Within ωB97M-V/SMD//B3LYP-D4, the aqueous cleavage of the Al-As bond of Al(OH)2(H2O)-AsH2 (a cluster model of AlAs) by H3PO4 (3 further explicit waters, etchant at 1 mol/L, a path on which the metal first binds the new group) (remark: this method missed its lab check; in ωB97M-V/SMD it lies below a neighboring minimum, so is no barrier from that side; includes the metal's uptake of water; the metal may hold too few waters) is found to have a free energy of the Al–As bond-breaking transition state TS4 relative to the isolated reactants at 25 °C of -73.1 kJ mol⁻¹. Within G0W0@ωB97X-D3(BJ)//ωB97X-D3(BJ), gaseous GaH2Et (name: ethyldihydridogallium) (remark: not checked against measurements) is found to have a BE of occupied level 2 (levels counted from the highest, degeneracies grouped) of 10.9 eV, a BE of occupied level 3 (levels counted from the highest, degeneracies grouped) of 12.7 eV, a BE of occupied level 4 (levels counted from the highest, degeneracies grouped) of 13.1 eV, a BE of occupied level 5 (levels counted from the highest, degeneracies grouped) of 14.2 eV, a BE of occupied level 6 (levels counted from the highest, degeneracies grouped) of 15.3 eV and a BE of occupied level 7 (levels counted from the highest, degeneracies grouped) of 15.4 eV. F⁻-induced Si-Ge bond rupture with NH4⁺ present in the Si(GeH3)3-GeH3 cluster model of SiGe in aqueous media (extra explicit H2O: 3, etchant: 1 mol/L, preassociated, mechanism: associative) was studied in ωB97M-V/C-PCM//B3LYP-D4 (remark: this method missed its lab check), where its Gibbs free energy of the product complex relative to the separated reactants at 25 °C equals 8.1 kJ mol⁻¹. Within RPBE//r2SCAN+rVV10, the etch step *TaF4 + *F → TaF5(g) (the Ta is an adatom, and takes F from the terrace) on Ta(110) at a terrace loading of 0.8 F/nm² (lateral cell area of 1.23 nm²) (remark: not checked against measurements; other bonds change too) is found to have an overall reaction energy to the desorbed products of 1.55 eV, a ΔE_rxn before desorption of the products of 0.47 eV, an E_des of the gaseous product of 1.09 eV and an E_des of the product from its lowest-energy adsorbed state found of 0.06 eV. The band of the O-C stretch of CH3 bonded to O (mixed with the C-C stretch of CH2 bonded to C and Si; 3 modes per cell) at the reacting site after the step Si-H* + Si(nPr)(OMe)3 → Si-Si(nPr)(OMe)2* + MeOH on Si(100)-(2×1):H with one H bonded to each Si of every dimer (lateral cell size 1.2 nm²) was studied in rev-vdW-DF2 (remark: the product may have lower forms), where its intensity-weighted mean harmonic frequency equals 1057 1/cm. Within optB88-vdW//rev-vdW-DF2, the reaction Ni(CH2CHCH2)(Cp)* + H* → Ni(Cp)* + CH3CHCH2* on Al-terminated NiAl(100) (remark: the same calculation in rev-vdW-DF2 missed its lab check; no saddle was found on the path) is found to have an energy barrier of the proposed pathway from the isolated adsorbed reactants of 0.93 eV. Within r2SCAN molecular dynamics, one impact of a neutral 50 eV Ar atom on α-cristobalite SiO2(101) with 4.9 F per nm² (incident along the normal, aimed at a point 0.1 Å from the highest Si atom, on a line that passes 0.72 Å from F 1.3 Å above the top and 0.10 Å from Si 0.1 Å below the top, slab at 0 K) (remark: one trajectory, not a mean) is found to have a final kinetic energy of the remaining atoms after 227 fs of 14.25 eV, a potential energy change at the end of the simulation (227 fs) of 20.90 eV and an energy extracted by the damping forces emulating the rest of the solid over the whole 227 fs run of 11.61 eV. I_Si in TiSi(210) (Si/Ti-terminated, site depth 5.0 Å) (b shortest, a longest axis (b < c < a)) was studied in BEEF-vdW on rescaled rev-vdW-DF2 geometries (remark: the same calculation in rev-vdW-DF2 missed its lab check on pure metals), where its substitution energy of I for Si (I referenced to gas-phase HI minus ½ H2, Si to solid Si) equals 4.13 eV. Al on Zr's site next to Cl on O's site in monoclinic ZrO2 in P21/c (charge +1, spin 1/2, on the O site with 3 Zr at a mean 2.09 Å, about C1 symmetry, nucleus: O with 1 Al at 1.97 Å and 3 Zr at 2.18 to 2.60 Å, 2.65 Å from the atom with the most spin) was studied in DD-PBE0 on HSE06 geometries (remark: this charge is never the stable one; the sign means little, as η is near 1), where its ¹⁷O C_Q equals 1.51 MHz. Within RPBE on rescaled r2SCAN geometries, a free-standing 1.16 nm thick (110) film of cubic Al2Sc in Fd-3m (9 atomic planes thick, aluminum outermost on each side) (remark: this method missed its lab check on elements' work functions) is found to have a WF of 4.26 eV. Within TASK, H interstitial near the Al2O3–Ge(001) interface (0.5 Å into the amorphous Al2O3 from interface 2, the lower (001) face of Ge against Al2O3, bonded to 1 O at charge +1, bonded to 1 O at charge -1) (remark: one site in one model; shallow levels aren't counted; the H stays a proton, with its electrons on the stack's own atoms) is found to have a stable charge state q for E_F = E_V (Ge) of 1 e and a most stable charge state for a Fermi level at the Ge conduction-band edge of -1 e. An In atom (bonded to 5 O; to 6 O without the defect; 3.80 Å from the defect) at interstitial H (charge -1; as a hydroxyl; nearest metals In at 2.3 Å, In at 2.5 Å, Zn at 2.5 Å, Zn at 2.6 Å and Zn at 2.7 Å) in amorphous oxide with a metal composition of In:Ga:Zn = 2:1:3 was studied in DFT (r2SCAN) (remark: not checked against measurements; a learned potential made the glass; metals trap two of the electrons, and in HSE06 such forms are almost never as stable as charge +1; without the cell's charged background, about 0.2 eV higher per unit of positive charge; with the core hole its sign may differ), where its initial-state contribution to the In 1s binding energy shift from the average over In atoms in the defect-free film equals 0.10 eV and its change in the atom's initial-state In 1s binding energy on introducing the defect equals -0.03 eV. a lone NO molecule on substrate-free graphene with a C6 ring vacancy whose 6 perimeter carbon sites are occupied by oxygen (in its physisorption well on the way in) was studied in HSE06-D3(BJ) on r2SCAN+rVV10 geometries, where its total spin magnetic moment equals 1 Bohr magnetons. Within ωB97M-V//ωB97X-D3(BJ), the gas-phase dissociative ionization e⁻ + MnCp(CO)(OH2) → Mn(CO)(OH2) + Cp⁺ + 2 e⁻ (remark: not checked against measurements; a ground state's spin is unsure; spin-contaminated) is found to have a 0 K thermochemical limit for the reaction of 11.68 eV. interstitial hydrogen beneath the stepped Ru(10-15) surface (H coverage of 1.0 atoms/nm², most favorable site 2.15 to 4.3 Å beneath the surface) was studied in r2SCAN+rVV10 on rescaled rev-vdW-DF2 geometries, where its H solution energy relative to half a gas-phase H2 molecule (negative if exothermic) equals 0.30 eV. Ni on Ti's site in rutile TiO2 in P42/mnm (charge +1, spin 1/2, about C1 symmetry, nucleus: Ti with 6 O at 1.82 to 2.24 Å, 2.24 Å from the atom with the most spin) was studied in PBEsol on HSE06 geometries (remark: hardly checked against measurements for such a metal; this charge is never the stable one; the ground state is unsure), where its ⁴⁷Ti isotropic hyperfine coupling constant equals 1.21 MHz and its ⁴⁷Ti anisotropic hyperfine coupling b (A∥ = a + 2b) equals -0.07 MHz. Within rev-vdW-DF2, the band of the skeletal bend at CH bonded to two C and three Mo (the 3rd highest in wavenumber of 5 such; one mode per cell) at the reacting site after the step Pt(MeCp)Me3 → Pt(MeCp)Me2* + Me* on bare molybdenum (110) substrate (lateral cell size 1.1 nm²) (remark: not checked against measurements; other bonds also changed, which the equation doesn't show; the product may have lower forms) is found to have an IR intensity per cell from the dynamic dipole normal to the surface of 0.6 km/mol. Al on Ga's site next to Fe on Ga's site in wurtzite GaN in P63mc (net spin 5 μB at charge 0 and 4 μB at charge -1) was studied in HISS, where its offset ΔQ of the potential energy curve minima for charge states 0 and -1 equals 0.94 amu^½ Å and its largest atomic displacement between the 0 and -1 charge states equals 0.09 Å. Within transition-state theory on r2SCAN+rVV10, the etch step (*Ge)2(*GeH)Si(OH) + H2O(g) → (*Ge)(*GeH)Si(OH)2 + *GeH (H2O breaking the Si-Ge back bond) on Si0.5Ge0.5(100), with OH on each dimer's Si and H on its Ge, on alternate sides of the row (at the Si that starts bonded to O at 1.66, Ge at 2.38, Ge at 2.39 and Ge at 2.46 Å, whose 2.39 Å bond breaks, 1.22 nm² cell) (remark: this method missed its lab check on barriers; one random arrangement of the alloy) is found to have a base-10 logarithm of the reaction rate in s⁻¹ per unoccupied site, starting from the gaseous reactant at 1 Torr and 25 °C of -12.8, a base-10 logarithm of the reaction rate in s⁻¹ per unoccupied site, starting from the gaseous reactant at 1 Torr and 250 °C of -6.7, a base-10 logarithm of the reaction rate in s⁻¹ per unoccupied site, starting from the gaseous reactant at 1 Torr and 600 °C of -3.4, a log10 k (k in s⁻¹, reaction from the adsorbed state, 25 °C) of -12.7, a log10 k (k in s⁻¹, reaction from the adsorbed state, 250 °C) of -2.3 and a log10 k (k in s⁻¹, reaction from the adsorbed state, 600 °C) of 3.2. Within r2SCAN+rVV10, the band of the O-H stretch of OH bonded to Hf (one mode per cell) at the reacting site before the step O-H* + Ru(EtCp)(dmpd) → O-Ru(EtCp)* + Hdmpd (dmpd = 2,4-dimethylpentadienyl) on HfO2(-111) (monoclinic, hydroxylated, terminal OH 2.3/nm², bridging OH 2.3/nm²) (lateral cell size 1.3 nm²) is found to have a d_avg of the bonds involved in the stretching mode of 0.961 Å and a longitudinal Cartesian force constant between the bonded atoms of 49.7 eV/Å². Within HSE06 on r2SCAN geometries, an O atom (bonded to 2 In and 2 Zn; 2.90 Å from the defect) at an O vacancy (charge +2; the missing O was bonded to 1 In and 2 Zn; nearest metals In at 2.2 Å, Zn at 2.3 Å, Zn at 2.5 Å, In at 3.2 Å and In at 3.7 Å) in a-In-Zn-O (cation ratio In:Zn = 5:1) (remark: such values missed their lab check; a learned potential made the glass) is found to have a ¹⁷O NMR quadrupolar coupling parameter C_Q of 2.98 MHz. A recoiling Sb atom in Sb2Te3 (tetradymite-type host, struck atom bonded to 6 Te, 140-atom supercell, 0 K, lattice from r2SCAN+rVV10, kick about 3° from [000-1], 49° from a neighbour bond, straight-line path 2.3 Å from the Sb atom 4.0 Å ahead, one MD trajectory after a 5.76 eV recoil) was studied in HSE06 on r2SCAN geometries (remark: not checked against measurements), where its excess energy of the relaxed damaged cell over the undamaged cell equals 2.47 eV. A free-standing 1.19 nm thick (111) film of cubic Au in Fm-3m (thickness: 5 atomic layers, top-side adsorbate: ordered N at 6.8 atoms/nm², temperature: 300 K, transport direction: [1-21]) was studied in RPBE on rescaled r2SCAN geometries (remark: not checked against measurements), where its ballistic electrical conductance per unit transverse length equals 8.81 G₀/nm, its conductance per unit cross-section in the ballistic limit equals 0.563 ×10¹⁵ S/m², its ratio of ballistic conductance per cross-sectional area to that of the bulk equals 0.673, its relative conductivity σ/σ_bulk (constant-τ approximation, same τ for both) equals 0.392 and its ballistic conductance relative to the clean film along the same crystal direction equals 0.672. A rhodium atom occupying an aluminum lattice site (Rh(Al)) in corundum (Al2O3) (charge +1, spin 1/2, about C1 symmetry, nucleus: Al with 6 O at 1.82 to 2.05 Å, 2.7 Å from the atom with the most spin) was studied in DD-PBE0 on HSE06 geometries, where its aluminum-27 nuclear quadrupole coupling eQV_zz/h equals 6.51 MHz and its N↑ − N↓ in the atom's Voronoi cell equals 0.001 electrons.